When PbGe₃ [P4̄m2, tetragonal] is calculated with r2SCAN+rVV10, the mean density of states in a window of roughly ±0.2 eV centred on EF is 0.108 states/eV per atom.